DFT results

CrK₃MnO₈ (space group R3m, no. 160) / r2SCAN meta-GGA / minimum manganese–oxygen bond distance d_min 1.59 Å / minimum chromium–oxygen bond distance d_min 1.64 Å / minimum potassium–oxygen bond distance d_min 2.67 Å
Pd₂Pt₅Zn₂ (space group C2/m, no. 12) / r2SCAN meta-GGA / number of 4d electrons per palladium atom in filled states 9.3 / DOS-weighted average of E − EF over occupied Pd 4d states -2.82 eV / number of 5d electrons per platinum atom in filled states 9.1 / DOS-weighted average of E − EF over occupied Pt 5d states -3.11 eV / number of 3d electrons per zinc atom in filled states 10 / DOS-weighted average of E − EF over occupied Zn 3d states -7.15 eV
I₆In₂TlY (space group R3, no. 146) / r2SCAN+rVV10 / volume 44.2 A^3/atom
As₂HfSc (space group R3̄m, no. 166) / r2SCAN meta-GGA / formation energy -1.37 eV/atom
Sc₅Si₂Te (space group I4/mcm, no. 140) / r2SCAN meta-GGA / total spin moment M_spin with spin–orbit coupling (SOC) 3.17 μB per formula unit
Ag₂Ga₁₂Mg₅ (space group C2/m, no. 12) / r2SCAN meta-GGA / volume 18.4 A^3/atom
Ga₇Ir₂Y₃ (space group Cmmm, no. 65) / r2SCAN meta-GGA / DOS at the Fermi level (SOC included) 0.43 per eV per atom
P₂Se₆Zr (space group R3, no. 146) / r2SCAN+rVV10 / single-crystal elastic constant C11 52.7 GPa / single-crystal elastic constant C12 17.5 GPa / single-crystal elastic constant C13 2.4 GPa / single-crystal elastic constant C33 25.7 GPa / single-crystal elastic constant C44 7.9 GPa / single-crystal elastic constant C14 -0.4 GPa
CrMoRh₆ (space group P4/mmm, no. 123) / r2SCAN meta-GGA / mean Bader basin volume V_Bader of Mo 12.4 Å3 / mean Bader basin volume V_Bader of Cr 9.8 Å3 / mean Bader basin volume V_Bader of Rh 14.7 Å3
BaGeN (space group C2/m, no. 12) / r2SCAN meta-GGA / Ba 5d PDOS at EF (states/eV/Ba atom) 0.11 / Ge 4s PDOS at EF (states/eV/Ge atom) 0.008 / Ge 4p PDOS at EF (states/eV/Ge atom) 0.12 / N 2p PDOS at EF (states/eV/N atom) 0.12
Co₂MoP₄W (space group P6̄m2, no. 187) / r2SCAN meta-GGA / unscreened Drude plasma energy 4.23 eV / minimum principal-axis bare plasma energy ħω_p,min 4.11 eV / energy of the lowest-lying plasmon 22.16 eV / αs (opaque sample) 49 % / daylight transmittance of a 10 nm film 27 % / width of the photon-energy range with hyperbolic dispersion 0.00 eV
AlGa₂La₂ (space group P4/mbm, no. 127) / r2SCAN meta-GGA / R at λ = 450 nm 56 % / R at λ = 550 nm 59 % / R at λ = 633 nm 60 % / R at λ = 650 nm 60 %
Pb3MgNb2O9 (space group Cm) / r2SCAN meta-GGA / mean Bader basin volume V_Bader of Pb 20.4 Å3 / mean Bader basin volume V_Bader of Mg 4.7 Å3 / mean Bader basin volume V_Bader of Nb 9.1 Å3 / mean Bader basin volume V_Bader of O 13.2 Å3
InMg₃Rh₂ (space group Cmmm, no. 65) / r2SCAN meta-GGA / Fermi-level density of states 0.40 per eV per atom
HfIr₂Li₂Sn₂Ti (space group P4̄m2, no. 115) / r2SCAN meta-GGA / electron effective mass m* 1.10 m_0
CLi₂N₂ (space group I4/mmm, no. 139) / r2SCAN meta-GGA / VB1–VB2 splitting 0.00 eV
Ag₂CuO₂ (space group Immm, no. 71) / r2SCAN+U / electric field gradient Vzz at O 3.38 ×10²¹ V/m² / asymmetry parameter of the electric field gradient at O 0.56 / abs(CQ) for O 2.09 MHz / O NQR frequency ν_NQR (highest line) 0.595 MHz
LiO₄PRb₂ (space group Cmc2₁, no. 36) / r2SCAN meta-GGA / electric field gradient Vzz at Li 0.188 ×10²¹ V/m² / asymmetry parameter of the electric field gradient at Li 0.45 / abs(CQ) for Li 0.182 MHz / Li NQR frequency ν_NQR (highest line) 0.094 MHz / electric field gradient Vzz at P 0.61 ×10²¹ V/m² / asymmetry parameter of the electric field gradient at P 0.00
Cu7Au (space group Fm-3m) / r2SCAN meta-GGA / minimum copper–gold bond distance d_min 2.59 Å / shortest Cu–Cu bond length 2.59 Å
C₈H₁₄CuO₁₂ (space group P2₁, no. 4) / r2SCAN+rVV10 shifted to the HSE06 gap / index of refraction along c at a wavelength of 589 nm 1.54 / refractive index for 589 nm light polarised parallel to the a-axis 1.58 / refractive index along the b axis at 589 nm 1.60
CaCo₄Ga₈ (space group I4/mmm, no. 139) / r2SCAN + SOC / Co orbital moment for magnetization along the c axis 0.060 Bohr magnetons / Co orbital moment for magnetization along the a axis 0.060 Bohr magnetons
Au₄Zn₂Zr₃ (space group C2/m, no. 12) / r2SCAN meta-GGA / μ_0M_s 0.001 T / spin polarization at the Fermi level -3 %
Na2Cr2AsSe6 (space group C2/m) / r2SCAN shifted to the HSE06 gap / calculated E_onset − Eg 0.53 eV / direct absorption onset at α = 10 μm⁻¹ 2.28 eV / direct-transition absorption coefficient α(589 nm) 9.7 per μm / ideal solar cell efficiency for a 0.5 μm thick absorber with direct absorption only 9.9 %
H₄KNaRb₂ (space group Cmcm, no. 63) / r2SCAN meta-GGA / volume 24.3 A^3/atom
CaO₄Te (space group P2₁/c, no. 14) / r2SCAN meta-GGA / c-axis hole mass mh,c 1.1 m_0 / effective mass of holes in the b direction 1.6 m_0 / hole effective mass along a* 7.1 m_0
LaCe3Th2P6 (space group C2/m) / HSE06 hybrid DFT / calculated band gap 0.00 eV
AsSc₄Se₂ (space group Cmcm, no. 63) / r2SCAN meta-GGA / Sc 3d PDOS at EF (states/eV/Sc atom) 0.99 / As 4s PDOS at EF (states/eV/As atom) 0.007 / As 4p PDOS at EF (states/eV/As atom) 0.033 / Se 4p PDOS at EF (states/eV/Se atom) 0.067
ZrNi2Ge2 (space group P4/nmm) / r2SCAN meta-GGA / ε″ (interband, 3 eV) 17 / ε″ (interband, 5 eV) 12
AgI₄RbSr (space group P2₁/m, no. 11) / r2SCAN+rVV10 / calculated smallest valence-to-conduction band separation at the same k-point 3.40 eV / calculated band gap with SOC 3.20 eV
Zr4Zn2S (space group C2/m) / r2SCAN meta-GGA / free-carrier plasma frequency 3.04 eV / √⟨v_F²⟩ 2.76 ×10⁵ m/s / resistivity–mean free path product (ρλ) 15.8 ×10⁻¹⁶ Ω m² / smallest principal plasma frequency 2.62 eV / ħω_p (max) 3.50 eV / ρ0λ along the best axis 12.4 ×10⁻¹⁶ Ω m²
Au₁₄CuZn (space group Amm2, no. 38) / r2SCAN meta-GGA / free-carrier plasma frequency 7.07 eV / √⟨v_F²⟩ 11.0 ×10⁵ m/s / resistivity–mean free path product (ρλ) 11.5 ×10⁻¹⁶ Ω m² / smallest principal plasma frequency 6.27 eV / ħω_p (max) 7.68 eV / ρ0λ along the best axis 9.82 ×10⁻¹⁶ Ω m²
AlCaRhSi₂ (space group I4̄m2, no. 119) / r2SCAN meta-GGA / formation energy -0.72 eV/atom